Calculated properties

Formula; Case; Functional; Remark; Electronic reaction energy ΔEr [eV]; Reaction free energy at 200 °C with each gas at 1 bar [eV]; Reaction free energy at 300 °C with each gas at 1 bar [eV]; Reaction free energy at 400 °C with each gas at 1 bar [eV]
reaction Ru(chd)(CO)3(g) + O3(g) → Ru(s) + C6H6(g) + 3 CO2(g) + H2(g); chd: 1,3-cyclohexadiene; r²SCAN+rVV10//rev-vdW-DF2; this method missed its lab check, putting depositions too far uphill; -8.60; -10.46; -10.81; -11.16
reaction MoO2(acac)2(g) + 5/6 NH3(g) → Mo(s) + 7/4 Hacac(g) + 5/4 CO(g) + 5/12 N2(g) + 5/4 H2O(g); Hacac: acetylacetone (enol), acac: acetylacetonate; RPBE//rev-vdW-DF2; this method missed its lab check, putting depositions too far uphill; 2.51; 0.15; -0.30; -0.74
conversion of gaseous Pt(CH3)2(CO)2 + HCHO into solid Pt and gaseous 3 CO + 2 CH4; -; optB88-vdW//rev-vdW-DF2; this method missed its lab check, putting depositions too far uphill; -0.44; -2.35; -2.72; -3.07
reaction 1/2 [Al(N(CH3)2)3]2(g) + 1/4 [CuCl]4(g) → Cu(s) + Al(N(CH3)2)2Cl(g) + CH3NCH2(g) + 1/2 H2(g); -; r²SCAN+rVV10//rev-vdW-DF2; this method missed its lab check, putting depositions too far uphill; 1.24; -0.35; -0.63; -0.92
reaction TiF4(g) + N2H4(g) → TiN(s) + 1/2 N2(g) + 4 HF(g); -; optB88-vdW//rev-vdW-DF2; this method missed its lab check, putting depositions too far uphill; 1.78; 0.09; -0.21; -0.53
reaction Ti(N(CH3)2)4(g) + 7 AlH3(N(CH3)3)(g) → Al3Ti(s) + 4 AlH2(N(CH3)2)(g) + 7 N(CH3)3(g) + 13/2 H2(g); -; RPBE//rev-vdW-DF2; this method missed its lab check, putting depositions too far uphill; 0.33; -5.89; -7.07; -8.26
reaction Co(CO)3(NO)(g) + 2 SiCl4(g) + 5 H2(g) → CoSi2(s) + 3 CO(g) + 1/2 N2(g) + 8 HCl(g) + H2O(g); -; RPBE//rev-vdW-DF2; this method missed its lab check, putting depositions too far uphill; 4.48; 1.19; 0.51; -0.17
net deposition reaction 5TiF4(g) + 32SiHCl3(g) = Ti5Si3(s) + 9SiCl4(g) + 20SiCl3F(g) + 16H2(g); -; r²SCAN+rVV10//rev-vdW-DF2; this method missed its lab check, putting depositions too far uphill; -3.50; -6.20; -6.65; -7.13
reaction 3 MoO2Br2(g) + 8 NH3(g) → MoN(s) + 2 MoOBr3(g) + 8 H2(g) + 7/2 N2(g) + 4 H2O(g); -; RPBE//rev-vdW-DF2; this method missed its lab check, putting depositions too far uphill; 6.79; 1.25; 0.46; -0.36
the reaction Ni(iPr-amd)2(g) + AlH3(N(CH3)3)(g) → NiAl(s) + 2 CH3CH(CH3)NC(CH3)NC(CH3)CH3(g) + N(CH3)3(g) + 5/2 H2(g); iPr-amd: N,N'-diisopropylacetamidinate; rev-vdW-DF2; this method missed its lab check, putting depositions too far uphill; -0.50; -3.42; -3.95; -4.47
reaction 2 MoOCl4(g) + 9/4 (CH3)3CNH2(g) → Mo2N(s) + CH3C(CH2)CH3(g) + 5/4 CH3C(CH2)NH2(g) + 3/4 CO2(g) + 1/2 CO(g) + 8 HCl(g); -; optB88-vdW//rev-vdW-DF2; this method missed its lab check, putting depositions too far uphill; 6.11; 0.28; -0.75; -1.77
reaction of Rh(CH2CHCH2)(CO)2(g) with 7/2 O3(g) to give Rh(s), 5 CO2(g) and 5/2 H2O(g); -; rev-vdW-DF2; this method missed its lab check, putting depositions too far uphill; -27.82; -29.28; -29.62; -29.96
overall reaction Ni(CH2CHCH2)2(g) + 3 N2H4(g) → Ni(s) + 6 HCN(g) + 8 H2(g); -; rev-vdW-DF2; this method missed its lab check, putting depositions too far uphill; 6.26; -2.24; -3.59; -4.97
the reaction Al(CH3CH(CH2)CH3)3(g) + Ru(CO)5(g) → RuAl(s) + 3 CH3C(CH2)CH3(g) + 5 CO(g) + 3/2 H2(g); -; optB88-vdW//rev-vdW-DF2; this method missed its lab check, putting depositions too far uphill; 4.26; -1.53; -2.59; -3.64
reaction W((CH3)3CN)2(N(CH3)2)2(g) + 12 O3(g) → W(s) + 12 CO(g) + 15 H2(g) + 2 N2(g) + 12 O2(g); -; RPBE//rev-vdW-DF2; this method missed its lab check, putting depositions too far uphill; -22.86; -45.10; -49.00; -52.89
reaction Ti(C6H6)2(g) + SiH3N(CH3)2(g) → TiSi(s) + 2 C6H6(g) + CH3NCH2(g) + 2 H2(g); -; rev-vdW-DF2; this method missed its lab check, putting depositions too far uphill; -0.15; -2.14; -2.51; -2.88
reaction 3/4 Co(s) + H2O2(g) → 1/4 Co3O4(s) + H2O(g); -; rev-vdW-DF2; not checked against measurements; -3.06; -2.92; -2.89; -2.86
the reaction 9 Cu(dmap)2(g) + 18 [Al(CH3)2Cl]2(g) → Cu9Al4(s) + 18 Al(dmap)Cl2(g) + 14 Al(CH3)3(g) + 30 CH3(g); dmap: 1-dimethylamino-2-propoxide; rev-vdW-DF2; this method missed its lab check, putting depositions too far uphill; 31.25; 3.13; -2.04; -7.13
reaction 3 Al(CH3CH(CH2)CH3)3(g) + Zr(N(CH3)2)3Cp(g) → ZrAl3(s) + 7/6 CH3CH(CH3)CH3(g) + 47/6 CH3C(CH2)CH3(g) + 3 CH3NCH2(g) + 5/3 CH3CCH(g) + 4 H2(g); -; RPBE//rev-vdW-DF2; this method missed its lab check, putting depositions too far uphill; 7.51; -3.81; -5.85; -7.90
the reaction Cu(hfac)(vtms)(g) + [Al(N(CH3)2)3]2(g) → CuAl(s) + Al(N(CH3)2)2(hfac)(g) + vtms(g) + 2 HN(CH3)2(g) + 2 CH3NCH2(g); hfac: hexafluoroacetylacetonate, vtms: vinyltrimethylsilane, SiC5H12; optB88-vdW//rev-vdW-DF2; this method missed its lab check, putting depositions too far uphill; 3.31; -0.33; -1.02; -1.72
reaction Ir(CH2CHCH2)(CO)3(g) + HCHO(g) → Ir(s) + CH2CCH2(g) + 4 CO(g) + 3/2 H2(g); -; RPBE//rev-vdW-DF2; this method missed its lab check, putting depositions too far uphill; 3.42; -0.04; -0.66; -1.27
reaction TiCpCl3(g) + 1/2 H2(g) + 7/2 SiH4(g) → TiSi2(s) + 3/2 SiCl2(g) + 5 CH4(g); -; r²SCAN+rVV10//rev-vdW-DF2; this method missed its lab check, putting depositions too far uphill; -3.47; -3.62; -3.82; -4.02
ZrSi2(s) growth from the gas-phase reactants ZrF4 + 4 SiHCl3 + 4 H2 with 2 SiF2 and 12 HCl as gaseous by-products; -; r²SCAN+rVV10//rev-vdW-DF2; this method missed its lab check, putting depositions too far uphill; 12.62; 9.05; 8.33; 7.62
reaction CoCp2(g) + 5 HCHO(g) → Co(s) + 5 C2H2(g) + 5 CO(g) + 5 H2(g); -; r²SCAN+rVV10//rev-vdW-DF2; this method missed its lab check, putting depositions too far uphill; 13.05; 5.59; 4.30; 2.99
the reaction 11/3 Ni2Al3(s) + Ni(acac)2(g) → 4/3 Al2O3(s) + 25/3 NiAl(s) + 13/2 C(s) + 7/2 CH4(g); acac: acetylacetonate; optB88-vdW//rev-vdW-DF2; this method missed its lab check, putting depositions too far uphill; -16.30; -17.53; -17.73; -17.92
the reaction TaI5(g) → TaI5(s); -; r²SCAN+rVV10//rev-vdW-DF2; this method missed its lab check, putting depositions too far uphill; -1.37; -0.42; -0.23; -0.05
reaction Sc(Me-amd)3(g) + 3 SiH2I2(g) → ScSi(s) + 2 SiHI3(g) + 4 C2H2(g) + 4 HCN(g) + 19/2 H2(g) + N2(g); Me-amd: N,N'-dimethylacetamidinate; r²SCAN+rVV10//rev-vdW-DF2; this method missed its lab check, putting depositions too far uphill; 22.44; 9.27; 7.03; 4.76
reaction Ni(iPr-dad)2(g) + SiH3Cl(g) → NiSi(s) + 2 iPr-dad(g) + H2(g) + HCl(g); iPr-dad: 1,4-diisopropyl-1,4-diazabutadiene; r²SCAN+rVV10//rev-vdW-DF2; this method missed its lab check, putting depositions too far uphill; 0.56; -1.11; -1.43; -1.76
reaction 5 Ni(CH2CHCH2)Cp(g) + 8 AlI3(g) + 5/2 H2(g) → Ni5Al3(s) + 5 AlCp(g) + 5 C2H2(g) + 12 I2(g) + 5 CH4(g); -; optB88-vdW//rev-vdW-DF2; this method missed its lab check, putting depositions too far uphill; 24.61; 17.06; 15.56; 14.08
the reaction Co(tmeda)Cl2(g) → Co(s) + 5/2 C(s) + N2(g) + 7/2 CH4(g) + 2 HCl(g); tmeda: tetramethylethylenediamine; r²SCAN+rVV10//rev-vdW-DF2; this method missed its lab check, putting depositions too far uphill; -0.12; -4.40; -5.16; -5.92